Relaxed structures from a DFT study of Al on Si's site next to B on Si's site in Si3N4 (P63/m)

They can include metastable forms and reference structures, such as a clean host or a free molecule. Learned potentials proposed many of the starting structures, and made any amorphous part.

A periodic cell (AlBN96Si70), relaxed in HSE06:
168
Lattice="0 -13.1593 0 11.3963 -6.5797 0 -3.7988 6.5797 11.6104" pbc="T T T"
N 8.618 -15.328 0.722
Si 5.396 -14.684 0.724
Si 10.027 -14.325 0.708
N 5.167 -12.967 0.715
N 1.372 -11.194 0.721
N 9.007 -11.224 0.727
Si -0.214 -10.496 0.714
N 0.002 -8.785 0.706
N 4.777 -8.823 0.733
Si 1.594 -8.113 0.718
N 1.424 -6.385 0.725
N 8.97 -6.378 0.721
N 5.185 -4.598 0.744
Si 3.601 -3.912 0.731
N 1.084 -2.213 0.701
N 3.814 -2.198 0.73
Si 2.448 -1.149 0.718
Si 7.415 -10.585 0.787
Si 9.306 -8.063 0.782
Al 6.162 -7.674 0.902
N 7.717 -8.842 1.364
N 10.37 -17.575 2.167
Si 7.807 -15.83 2.173
N 6.235 -15.107 2.179
N 2.386 -13.359 2.173
N 10.017 -13.387 2.168
Si 5.13 -12.046 2.177
Si 9.855 -11.671 2.18
Si 2.203 -11.632 2.18
N 6.58 -11.127 2.162
N 3.794 -10.963 2.218
Si 4.009 -9.237 2.185
N 2.406 -8.562 2.181
N 10.234 -8.419 2.155
Si 1.407 -5.443 2.181
Si 8.952 -5.414 2.177
Si 5.97 -5.034 2.243
N 0.031 -4.393 2.177
N 2.788 -4.4 2.189
N 7.582 -4.382 2.178
Si 0.317 -2.69 2.172
N 5.964 -6.719 2.435
N 7.797 -8.922 2.912
Si 7.425 -10.552 3.527
Si 9.254 -8.082 3.523
N 8.613 -15.342 3.63
Si 5.393 -14.686 3.636
Si 10.017 -14.328 3.628
N 5.186 -12.966 3.637
N 8.993 -11.267 3.626
N 1.365 -11.194 3.632
Si -0.218 -10.496 3.624
N -0.006 -8.785 3.628
N 4.807 -8.637 3.639
Si 1.582 -8.108 3.631
N 1.418 -6.381 3.637
N 8.994 -6.383 3.617
Si 3.567 -3.864 3.648
N 1.07 -2.2 3.648
N 3.793 -2.161 3.637
Si 2.428 -1.126 3.64
B 5.626 -7.397 3.667
N 5.171 -4.466 3.667
N 6.597 -10.931 5.007
N 5.994 -6.79 4.988
N -1.414 -1.997 5.018
Si 5.188 -11.982 5.054
Si 2.215 -11.623 5.084
N 3.809 -10.944 5.062
Si 4.009 -9.227 5.068
N 2.41 -8.554 5.086
N -1.398 -6.806 5.086
Si 1.385 -5.428 5.088
Si 8.969 -5.432 5.068
Si -1.583 -5.089 5.084
Si 5.978 -5.049 5.07
N -0.002 -4.396 5.079
N 2.772 -4.391 5.098
N 7.586 -4.404 5.082
Si 0.206 -2.684 5.067
Si 7.803 -2.685 5.082
N 6.231 -1.96 5.09
N 2.388 -0.186 5.093
N -1.024 2.166 5.077
N 7.577 -8.746 6.388
Si 6.163 -7.724 6.441
N 8.61 -15.343 6.535
N 5.234 -12.931 6.51
N 1.377 -11.19 6.538
N 8.964 -11.189 6.519
Si -0.211 -10.494 6.531
Si 7.387 -10.467 6.484
N -0.003 -8.78 6.537
N 4.801 -8.771 6.53
Si 1.585 -8.1 6.537
Si 9.173 -8.093 6.487
Si -1.382 -7.747 6.536
N 1.415 -6.372 6.543
N 9 -6.375 6.518
N 5.169 -4.589 6.54
Si 3.587 -3.891 6.546
N 0.992 -2.156 6.521
Si 5.389 -1.503 6.533
Si 2.404 -1.142 6.542
N 3.793 -2.175 6.556
N 6.581 -10.962 7.945
N 6.186 -6.792 7.927
N -1.396 -1.976 7.947
Si 5.186 -11.994 7.966
N 3.798 -10.972 7.982
Si 4.001 -9.258 7.98
N 2.421 -8.547 7.987
N -1.413 -6.785 7.979
Si 1.382 -5.415 7.99
Si -1.595 -5.059 7.975
Si 6.005 -5.068 7.971
N -0.004 -4.382 7.976
N 2.78 -4.382 8.004
N 7.595 -4.391 7.984
Si 0.201 -2.663 7.981
Si 7.798 -2.676 7.984
N 6.212 -1.966 7.994
N 2.39 -0.213 7.999
Si -2.419 1.151 7.977
Si 2.207 1.512 7.996
N -1.017 2.169 7.984
Si 7.382 -10.489 9.412
N -0.002 -8.766 9.436
N 7.593 -8.776 9.385
N 4.815 -8.75 9.422
Si 1.592 -8.091 9.438
Si -1.385 -7.732 9.432
Si 6.217 -7.737 9.39
N 1.43 -6.36 9.442
N -2.434 -4.616 9.425
N 5.175 -4.622 9.434
N 1.007 -2.168 9.436
Si -2.213 -1.525 9.413
Si 5.389 -1.505 9.448
N -2.389 0.199 9.425
N 5.229 0.214 9.421
N 1.379 1.979 9.443
Si -0.203 2.673 9.436
N -2.792 4.41 9.433
Si 3.6 -3.902 9.456
N 3.802 -2.187 9.548
Si 2.405 -1.133 9.484
Si 5.162 -11.998 10.872
N 6.578 -10.993 10.87
N 3.802 -10.949 10.885
Si 4.014 -9.243 10.879
N 2.435 -8.535 10.884
N -1.412 -6.784 10.88
N 6.202 -6.801 10.858
Si 1.374 -5.416 10.896
Si -1.593 -5.062 10.877
Si 6.026 -5.083 10.871
N -0.006 -4.394 10.868
N 2.8 -4.376 10.926
N 7.608 -4.4 10.882
Si 0.204 -2.675 10.898
Si 7.828 -2.691 10.889
N -1.389 -1.981 10.865
N 6.216 -1.982 10.91
N 2.439 -0.185 10.896
Si -2.402 1.142 10.883
Si 2.217 1.509 10.901
N -1.008 2.167 10.887

A periodic cell (AlBN96Si70, charge -1, net moment 1 μB), relaxed in HSE06:
168
Lattice="0 -13.1593 0 11.3963 -6.5797 0 -3.7988 6.5797 11.6104" pbc="T T T"
N 8.615 -15.33 0.727
Si 5.386 -14.68 0.732
Si 10.023 -14.321 0.725
N 5.22 -12.951 0.732
N 1.37 -11.194 0.725
N 8.969 -11.197 0.733
Si -0.219 -10.499 0.733
Si 7.389 -10.483 0.737
N 0 -8.784 0.713
N 4.81 -8.756 0.71
Si 1.589 -8.102 0.712
Si 6.199 -7.707 0.717
N 1.406 -6.375 0.719
N 9.009 -6.374 0.729
N 5.178 -4.561 0.706
Si 3.586 -3.897 0.72
N 0.989 -2.16 0.744
N 3.786 -2.181 0.726
Si 2.399 -1.152 0.734
N 7.585 -8.767 0.8
Si 9.189 -8.09 0.81
N 6.196 -6.72 2.079
N 10.375 -17.583 2.182
Si 7.82 -15.836 2.185
N 6.23 -15.129 2.18
N 2.39 -13.362 2.18
N 10.014 -13.376 2.172
Si 5.184 -12.001 2.185
Si 9.823 -11.655 2.175
Si 2.214 -11.639 2.175
N 3.802 -10.973 2.16
N 6.595 -10.98 2.193
Si 4.017 -9.249 2.185
N 2.421 -8.551 2.162
Si 8.972 -5.476 2.211
Si 1.379 -5.417 2.172
Si 6.017 -5.042 2.158
N 0 -4.374 2.173
N 2.789 -4.41 2.173
N 7.618 -4.382 2.191
Si 0.161 -2.64 2.207
N 9.991 -8.501 2.284
N 8.619 -15.314 3.635
Si 5.396 -14.683 3.635
Si 10.031 -14.314 3.633
N 5.217 -12.956 3.632
N 8.982 -11.279 3.63
N 1.382 -11.186 3.626
Si -0.211 -10.498 3.626
Si 7.449 -10.521 3.63
N 0.006 -8.781 3.626
N 4.8 -8.793 3.623
N 7.811 -8.778 3.627
Si 1.596 -8.1 3.621
B 9.267 -8.056 3.627
Al 6.26 -7.675 3.625
N 9.01 -6.474 3.627
N 1.407 -6.371 3.625
N 5.186 -4.594 3.627
Si 3.599 -3.911 3.627
N 1.033 -2.181 3.626
N 3.804 -2.192 3.63
Si 2.42 -1.158 3.626
Si 8.972 -5.476 5.042
Si 0.16 -2.64 5.045
N -1.406 -1.921 4.969
Si 5.184 -12.002 5.079
Si 2.214 -11.64 5.077
N 3.802 -10.974 5.094
N 6.595 -10.98 5.067
Si 4.018 -9.25 5.061
N 2.422 -8.551 5.079
N -1.383 -6.796 5.093
Si 1.379 -5.416 5.078
Si -1.574 -5.076 5.086
Si 6.018 -5.041 5.096
N -0.001 -4.374 5.079
N 2.789 -4.41 5.081
N 7.618 -4.382 5.069
Si 7.819 -2.676 5.084
N 6.229 -1.97 5.092
N 2.39 -0.204 5.072
N -1.021 2.157 5.069
N 6.197 -6.72 5.17
Si 9.188 -8.09 6.444
N 8.612 -15.327 6.544
N 5.221 -12.953 6.532
N 1.37 -11.194 6.525
N 8.969 -11.198 6.529
Si -0.219 -10.498 6.519
Si 7.389 -10.483 6.523
N 0 -8.783 6.535
N 4.813 -8.757 6.534
N 7.586 -8.768 6.455
Si 1.589 -8.101 6.527
Si -1.374 -7.741 6.541
Si 6.201 -7.707 6.532
N 1.405 -6.374 6.53
N 9.008 -6.374 6.524
N 5.178 -4.561 6.549
Si 3.586 -3.897 6.534
N 0.989 -2.162 6.507
N 3.785 -2.182 6.537
Si 5.385 -1.522 6.543
Si 2.398 -1.152 6.518
N -1.397 -1.976 7.933
Si 5.178 -12.008 7.985
N 3.797 -10.97 7.988
N 6.579 -10.981 7.977
Si 4.008 -9.253 7.979
N 2.422 -8.548 7.984
N -1.409 -6.787 7.991
N 6.179 -6.782 8.004
Si 1.375 -5.425 7.982
Si -1.594 -5.063 7.983
Si 6.003 -5.057 7.986
N -0.006 -4.388 7.978
N 2.775 -4.402 7.986
N 7.595 -4.386 7.986
Si 0.191 -2.67 7.957
Si 7.801 -2.672 7.993
N 6.215 -1.967 8.004
N 2.382 -0.205 7.969
Si -2.424 1.15 7.967
Si 2.205 1.519 7.976
N -1.023 2.174 7.977
Si 7.381 -10.487 9.433
N -0.006 -8.771 9.436
N 4.811 -8.757 9.438
N 7.59 -8.773 9.41
Si 1.587 -8.098 9.435
Si -1.388 -7.734 9.443
Si 6.209 -7.733 9.439
N 1.409 -6.372 9.437
N -2.431 -4.613 9.433
N 5.166 -4.61 9.442
Si 3.583 -3.906 9.44
N 1.001 -2.174 9.411
Si -2.214 -1.52 9.398
Si 2.404 -1.154 9.418
N -2.39 0.204 9.422
N 5.209 0.205 9.44
N 1.369 1.974 9.424
Si -0.216 2.673 9.427
N -2.796 4.411 9.45
N 3.788 -2.191 9.453
Si 5.382 -1.52 9.466
Si 5.174 -12.009 10.897
N 3.796 -10.968 10.887
N 6.576 -10.987 10.884
Si 4.005 -9.254 10.89
N 2.423 -8.544 10.887
N -1.416 -6.784 10.89
N 6.19 -6.787 10.89
Si 1.378 -5.424 10.891
Si -1.594 -5.06 10.885
Si 6.004 -5.063 10.889
N -0.004 -4.388 10.876
N 2.779 -4.399 10.895
N 7.593 -4.388 10.884
Si 0.205 -2.671 10.874
Si 7.79 -2.669 10.905
N -1.383 -1.971 10.86
N 6.201 -1.976 10.93
N 2.377 -0.204 10.855
Si -2.422 1.152 10.877
Si 2.203 1.522 10.879
N -1.024 2.177 10.88

A periodic cell (AlBN96Si70, charge -2), relaxed in HSE06:
168
Lattice="0 -13.1593 0 11.3963 -6.5797 0 -3.7988 6.5797 11.6104" pbc="T T T"
N 8.616 -15.33 0.728
Si 5.387 -14.676 0.733
Si 10.023 -14.318 0.73
N 5.217 -12.951 0.732
N 1.37 -11.194 0.726
N 8.966 -11.196 0.733
Si -0.221 -10.5 0.736
Si 7.384 -10.47 0.74
N 0 -8.784 0.722
N 4.811 -8.753 0.71
N 7.586 -8.765 0.702
Si 1.591 -8.104 0.716
Si 6.211 -7.711 0.712
N 1.406 -6.375 0.719
N 9.008 -6.377 0.728
N 5.178 -4.561 0.706
Si 3.587 -3.898 0.721
N 0.998 -2.167 0.74
N 3.788 -2.181 0.725
Si 2.4 -1.153 0.734
Si 9.181 -8.102 0.807
N 6.197 -6.728 2.077
N 10.373 -17.585 2.184
Si 7.819 -15.84 2.185
N 6.231 -15.126 2.18
N 2.388 -13.363 2.179
N 10.015 -13.373 2.174
Si 5.2 -11.989 2.186
Si 2.22 -11.637 2.175
Si 9.811 -11.645 2.184
N 3.805 -10.971 2.159
N 6.596 -10.971 2.192
Si 4.029 -9.244 2.191
N 2.423 -8.552 2.165
Si 8.967 -5.488 2.217
Si 1.375 -5.415 2.173
Si 6.017 -5.057 2.159
N -0.001 -4.374 2.171
N 2.79 -4.412 2.172
N 7.615 -4.384 2.188
Si 0.15 -2.635 2.204
N 9.993 -8.507 2.268
N 8.62 -15.316 3.634
Si 5.395 -14.676 3.634
Si 10.03 -14.311 3.633
N 5.216 -12.952 3.632
N 8.972 -11.279 3.631
N 1.383 -11.186 3.625
Si -0.213 -10.5 3.626
Si 7.46 -10.42 3.631
N 0.005 -8.781 3.629
N 4.808 -8.782 3.624
N 7.81 -8.784 3.627
Si 1.599 -8.101 3.623
B 9.182 -8.119 3.627
Al 6.344 -7.715 3.625
N 8.995 -6.477 3.627
N 1.407 -6.371 3.625
N 5.187 -4.597 3.628
Si 3.602 -3.912 3.627
N 1.032 -2.185 3.626
N 3.804 -2.192 3.628
Si 2.415 -1.161 3.625
Si 8.967 -5.487 5.038
Si 0.15 -2.635 5.048
N -1.404 -1.928 4.986
Si 5.201 -11.99 5.077
Si 2.22 -11.638 5.075
N 3.805 -10.971 5.095
N 6.596 -10.971 5.07
Si 4.03 -9.244 5.057
N 2.424 -8.552 5.08
N -1.382 -6.793 5.093
Si 1.375 -5.414 5.077
Si -1.585 -5.066 5.079
Si 6.018 -5.056 5.096
N -0.002 -4.375 5.082
N 2.79 -4.412 5.08
N 7.616 -4.383 5.073
Si 7.818 -2.68 5.083
N 6.231 -1.966 5.089
N 2.387 -0.204 5.071
N -1.024 2.155 5.07
N 6.198 -6.728 5.173
Si 9.182 -8.102 6.448
N 8.614 -15.328 6.542
N 5.218 -12.951 6.532
N 1.371 -11.192 6.523
N 8.965 -11.198 6.531
Si -0.22 -10.5 6.516
Si 7.383 -10.471 6.522
N 0 -8.783 6.537
N 4.813 -8.753 6.537
Si 1.591 -8.103 6.525
Si -1.374 -7.739 6.538
Si 6.213 -7.71 6.539
N 1.405 -6.375 6.53
N 9.008 -6.377 6.526
N 5.178 -4.561 6.549
Si 3.587 -3.898 6.533
N 0.997 -2.169 6.511
N 3.788 -2.182 6.529
Si 5.386 -1.518 6.539
Si 2.399 -1.154 6.516
N 7.586 -8.765 6.552
N -1.389 -1.973 7.944
Si 5.179 -12.008 7.986
N 3.796 -10.97 7.989
N 6.578 -10.987 7.983
Si 4.011 -9.253 7.977
N 2.422 -8.549 7.984
N -1.408 -6.786 7.99
N 6.172 -6.777 8.012
Si 1.375 -5.426 7.981
Si -1.597 -5.059 7.979
Si 6.001 -5.056 7.989
N -0.005 -4.389 7.98
N 2.777 -4.406 7.984
N 7.595 -4.385 7.987
Si 0.193 -2.669 7.959
Si 7.802 -2.672 7.991
N 6.219 -1.963 8
N 2.378 -0.204 7.966
Si -2.425 1.146 7.964
Si 2.205 1.52 7.974
N -1.024 2.173 7.976
Si 7.378 -10.486 9.435
N -0.006 -8.771 9.436
N 4.811 -8.756 9.44
N 7.59 -8.773 9.439
Si 1.587 -8.099 9.435
Si -1.388 -7.733 9.441
Si 6.211 -7.731 9.443
N 1.406 -6.374 9.435
N -2.432 -4.613 9.433
N 5.167 -4.604 9.444
Si 3.582 -3.904 9.439
N 1.006 -2.177 9.414
N 3.789 -2.191 9.424
Si -2.213 -1.523 9.402
Si 2.406 -1.153 9.416
N -2.391 0.204 9.424
N 5.204 0.204 9.441
N 1.369 1.978 9.422
Si -0.217 2.673 9.426
N -2.791 4.409 9.446
Si 5.383 -1.521 9.462
N 2.369 -0.199 10.848
Si 5.173 -12.014 10.901
N 3.795 -10.967 10.885
N 6.575 -10.989 10.887
Si 4.007 -9.255 10.89
N 2.424 -8.543 10.887
N -1.416 -6.783 10.889
N 6.188 -6.784 10.894
Si 1.38 -5.424 10.891
Si -1.594 -5.059 10.885
Si 6.001 -5.058 10.895
N -0.004 -4.389 10.876
N 2.779 -4.406 10.889
N 7.594 -4.387 10.883
Si 0.209 -2.67 10.878
Si 7.791 -2.668 10.903
N -1.38 -1.971 10.864
N 6.21 -1.971 10.919
Si -2.424 1.151 10.877
Si 2.202 1.522 10.878
N -1.023 2.175 10.879

A periodic cell (AlBN96Si70), relaxed in DD-r2SCAN (24.8% exact exchange):
168
Lattice="0 -13.1054 0 11.3496 -6.5527 0 -3.7832 6.5527 11.5686" pbc="T T T"
N 8.576 -15.264 0.724
Si 5.368 -14.62 0.725
Si 9.98 -14.266 0.709
N 5.141 -12.909 0.716
N 8.967 -11.178 0.728
N 1.363 -11.147 0.723
Si -0.215 -10.451 0.716
N 4.75 -8.787 0.734
N -0.003 -8.747 0.707
Si 1.582 -8.076 0.72
N 1.413 -6.355 0.726
N 8.929 -6.347 0.722
N 5.161 -4.577 0.744
Si 3.584 -3.894 0.732
N 1.072 -2.203 0.703
N 3.793 -2.187 0.731
Si 2.43 -1.145 0.72
Si 7.382 -10.541 0.788
Si 9.262 -8.024 0.783
Al 6.131 -7.644 0.901
N 7.682 -8.804 1.355
N 10.325 -17.5 2.164
Si 7.768 -15.761 2.169
N 6.202 -15.042 2.175
N 2.371 -13.305 2.169
N 9.972 -13.332 2.164
Si 5.106 -11.992 2.173
Si 2.19 -11.586 2.176
Si 9.81 -11.623 2.176
N 6.55 -11.078 2.158
N 3.773 -10.918 2.213
Si 3.986 -9.198 2.18
N 2.39 -8.524 2.177
N 10.184 -8.382 2.152
Si 1.398 -5.416 2.177
Si 8.911 -5.387 2.173
Si 5.942 -5.012 2.238
N 0.026 -4.372 2.173
N 2.775 -4.38 2.185
N 7.546 -4.361 2.174
Si 0.307 -2.676 2.168
N 5.937 -6.691 2.427
N 7.759 -8.882 2.912
Si 7.39 -10.508 3.519
Si 9.21 -8.043 3.516
N 8.571 -15.277 3.621
Si 5.365 -14.621 3.627
Si 9.97 -14.269 3.619
N 5.16 -12.909 3.627
N 8.953 -11.218 3.617
N 1.357 -11.147 3.622
Si -0.22 -10.452 3.615
N -0.01 -8.747 3.619
N 4.781 -8.605 3.63
Si 1.57 -8.071 3.621
N 1.407 -6.35 3.628
N 8.951 -6.352 3.608
Si 3.551 -3.847 3.638
N 1.058 -2.19 3.639
N 3.773 -2.151 3.628
Si 2.412 -1.122 3.631
B 5.6 -7.367 3.657
N 5.147 -4.449 3.658
Si 5.162 -11.929 5.04
N 3.788 -10.898 5.048
N 6.567 -10.885 4.993
N 5.968 -6.761 4.976
N -1.415 -1.985 5.004
Si 2.201 -11.576 5.069
Si 3.986 -9.188 5.054
N 2.394 -8.516 5.071
N -1.396 -6.778 5.071
Si 1.376 -5.402 5.073
Si 8.928 -5.406 5.054
Si -1.58 -5.068 5.069
Si 5.95 -5.028 5.056
N -0.007 -4.376 5.065
N 2.758 -4.37 5.083
N 7.55 -4.383 5.068
Si 0.198 -2.671 5.052
Si 7.764 -2.671 5.068
N 6.198 -1.949 5.076
N 2.374 -0.187 5.078
N -1.023 2.16 5.063
N 7.542 -8.71 6.37
Si 6.133 -7.693 6.422
N 8.568 -15.279 6.515
N 5.207 -12.875 6.491
N 1.368 -11.143 6.518
N 8.924 -11.143 6.499
Si -0.212 -10.45 6.511
Si 7.355 -10.423 6.464
N -0.008 -8.743 6.517
N 4.775 -8.734 6.511
Si 1.573 -8.063 6.517
Si 9.13 -8.056 6.468
Si -1.382 -7.715 6.516
N 1.404 -6.342 6.523
N 8.959 -6.345 6.498
N 5.145 -4.57 6.52
Si 3.57 -3.874 6.526
N 3.773 -2.164 6.536
N 0.982 -2.147 6.501
Si 5.361 -1.493 6.513
Si 2.388 -1.138 6.522
Si 5.162 -11.941 7.941
N 6.551 -10.915 7.92
N 6.157 -6.765 7.903
Si 5.977 -5.048 7.946
N -1.397 -1.965 7.922
N 3.777 -10.925 7.957
Si 3.978 -9.217 7.954
N 2.405 -8.51 7.962
N -1.411 -6.758 7.954
Si 1.373 -5.389 7.965
Si -1.592 -5.039 7.95
N -0.009 -4.363 7.951
N 2.765 -4.361 7.979
N 7.559 -4.371 7.959
Si 0.193 -2.65 7.956
Si 7.759 -2.663 7.959
N 6.18 -1.955 7.969
N 2.376 -0.212 7.974
Si -2.412 1.15 7.952
Si 2.194 1.505 7.971
N -1.016 2.163 7.959
Si 7.35 -10.445 9.382
N -0.007 -8.729 9.406
N 4.789 -8.713 9.392
N 7.557 -8.739 9.356
Si 1.579 -8.054 9.407
Si -1.385 -7.701 9.402
Si 6.185 -7.705 9.36
N 1.419 -6.33 9.412
N -2.426 -4.597 9.395
N 5.151 -4.603 9.404
Si 3.582 -3.885 9.426
N 0.996 -2.159 9.405
Si -2.21 -1.514 9.383
Si 5.361 -1.495 9.418
N -2.384 0.203 9.395
N 5.202 0.217 9.391
N 1.37 1.971 9.413
Si -0.204 2.663 9.406
N -2.787 4.392 9.403
N 3.782 -2.176 9.516
Si 2.389 -1.129 9.454
Si 5.138 -11.944 10.837
N 3.782 -10.903 10.849
N 6.548 -10.944 10.835
Si 3.99 -9.202 10.844
N 2.417 -8.498 10.848
N -1.411 -6.757 10.844
N 6.173 -6.773 10.823
Si 5.998 -5.063 10.836
Si -1.591 -5.042 10.842
N -0.011 -4.375 10.833
N 7.572 -4.38 10.847
N -1.391 -1.97 10.83
Si -2.395 1.141 10.847
Si 1.365 -5.39 10.86
N 2.785 -4.356 10.891
Si 0.196 -2.662 10.863
Si 7.788 -2.678 10.853
N 6.184 -1.971 10.875
N 2.424 -0.184 10.86
Si 2.204 1.502 10.865
N -1.007 2.161 10.852

A periodic cell (AlBN96Si70, charge -1, net moment 1 μB), relaxed in DD-r2SCAN (24.8% exact exchange):
168
Lattice="0 -13.1054 0 11.3496 -6.5527 0 -3.7832 6.5527 11.5686" pbc="T T T"
N 8.579 -15.269 0.724
Si 5.364 -14.617 0.729
Si 9.981 -14.265 0.722
N 5.199 -12.896 0.729
N 8.935 -11.153 0.73
N 1.368 -11.15 0.722
Si -0.214 -10.456 0.729
Si 7.363 -10.44 0.734
N 0.001 -8.748 0.711
N 4.79 -8.722 0.707
Si 1.583 -8.067 0.709
Si 6.174 -7.679 0.714
N 1.401 -6.347 0.716
N 8.973 -6.346 0.726
N 5.16 -4.544 0.703
Si 3.575 -3.882 0.718
N 0.986 -2.154 0.741
N 3.772 -2.173 0.724
Si 2.39 -1.149 0.731
N 7.556 -8.732 0.795
Si 9.15 -8.055 0.805
N 6.171 -6.696 2.071
Si 5.995 -5.024 2.15
N 10.336 -17.509 2.174
Si 7.786 -15.771 2.177
N 6.204 -15.066 2.172
N 2.381 -13.311 2.172
N 9.974 -13.323 2.164
Si 5.164 -11.95 2.176
Si 2.206 -11.595 2.167
Si 9.785 -11.61 2.167
N 3.787 -10.929 2.152
N 6.571 -10.934 2.184
Si 3.998 -9.212 2.176
N 2.409 -8.516 2.154
Si 8.939 -5.451 2.202
Si 1.377 -5.393 2.164
N 0.001 -4.357 2.166
N 2.781 -4.39 2.165
N 7.588 -4.365 2.183
Si 0.16 -2.63 2.198
N 9.951 -8.467 2.272
N 8.583 -15.254 3.621
Si 5.374 -14.62 3.622
Si 9.989 -14.258 3.619
N 5.197 -12.9 3.618
N 8.949 -11.232 3.617
N 1.379 -11.142 3.613
Si -0.206 -10.456 3.613
Si 7.419 -10.485 3.617
N 4.777 -8.76 3.61
N 0.007 -8.745 3.613
N 7.773 -8.744 3.614
Si 1.59 -8.065 3.608
B 9.234 -8.019 3.614
Al 6.225 -7.643 3.611
N 8.976 -6.442 3.614
N 1.402 -6.343 3.612
N 5.168 -4.577 3.614
Si 3.588 -3.895 3.614
N 1.028 -2.174 3.613
N 3.79 -2.183 3.617
Si 2.41 -1.156 3.613
N 6.571 -10.935 5.05
Si 3.999 -9.212 5.043
Si 8.939 -5.45 5.025
Si 0.16 -2.63 5.027
N -1.399 -1.914 4.955
Si 5.165 -11.951 5.061
Si 2.206 -11.595 5.058
N 3.787 -10.929 5.076
N 2.411 -8.516 5.061
N -1.376 -6.771 5.074
Si 1.377 -5.393 5.059
Si -1.565 -5.057 5.068
Si 5.995 -5.024 5.078
N 0.001 -4.357 5.061
N 2.781 -4.39 5.063
N 7.588 -4.364 5.051
Si 7.786 -2.665 5.066
N 6.203 -1.961 5.073
N 2.382 -0.206 5.054
N -1.014 2.15 5.051
N 6.172 -6.695 5.152
N 7.557 -8.733 6.433
Si 9.15 -8.055 6.422
N 8.576 -15.266 6.52
N 5.2 -12.898 6.509
N 8.935 -11.154 6.505
N 1.368 -11.149 6.502
Si -0.214 -10.456 6.496
Si 7.362 -10.441 6.5
N 0.001 -8.747 6.512
N 4.793 -8.724 6.511
Si 1.583 -8.066 6.503
Si -1.369 -7.712 6.517
Si 6.176 -7.679 6.508
N 1.4 -6.346 6.507
N 8.972 -6.346 6.501
N 5.16 -4.544 6.525
Si 3.575 -3.882 6.511
N 0.986 -2.155 6.484
N 3.772 -2.173 6.512
Si 5.364 -1.513 6.519
Si 2.389 -1.15 6.494
N 6.555 -10.935 7.948
N -0.005 -4.37 7.949
Si 0.189 -2.659 7.929
N -1.391 -1.967 7.906
N 2.373 -0.207 7.94
Si -2.411 1.147 7.938
Si 2.198 1.51 7.947
N -1.016 2.166 7.948
Si 5.16 -11.957 7.957
N 3.782 -10.926 7.958
Si 3.991 -9.215 7.95
N 2.411 -8.513 7.955
N -1.402 -6.762 7.961
N 6.155 -6.757 7.975
Si 1.373 -5.401 7.953
Si -1.586 -5.045 7.954
Si 5.98 -5.039 7.957
N 2.767 -4.383 7.957
N 7.565 -4.368 7.957
Si 7.767 -2.661 7.964
N 6.189 -1.958 7.975
Si 7.355 -10.445 9.399
N -0.005 -8.735 9.401
N 4.79 -8.723 9.404
N 7.56 -8.738 9.378
Si 1.581 -8.063 9.401
Si -1.383 -7.705 9.408
Si 6.183 -7.704 9.404
N 1.404 -6.344 9.402
N -2.418 -4.595 9.399
N 5.148 -4.592 9.408
Si 3.572 -3.89 9.405
N 0.997 -2.167 9.378
N 3.774 -2.183 9.417
Si -2.204 -1.512 9.365
Si 5.36 -1.511 9.431
Si 2.394 -1.151 9.384
N -2.38 0.205 9.388
N 5.189 0.206 9.406
N 1.367 1.964 9.39
Si -0.211 2.661 9.393
N -2.784 4.392 9.415
N 3.782 -10.923 10.847
N 6.552 -10.941 10.844
N 2.412 -8.509 10.847
Si -1.585 -5.042 10.846
Si 5.982 -5.045 10.85
N -0.002 -4.371 10.837
N 7.564 -4.37 10.845
Si 0.203 -2.66 10.835
N -1.378 -1.962 10.821
N 2.369 -0.206 10.816
Si -2.409 1.149 10.837
Si 2.196 1.513 10.839
N -1.016 2.169 10.84
Si 5.156 -11.959 10.857
Si 3.988 -9.217 10.85
N -1.408 -6.759 10.851
N 6.166 -6.762 10.85
Si 1.375 -5.4 10.851
N 2.77 -4.38 10.855
Si 7.757 -2.658 10.865
N 6.175 -1.967 10.889
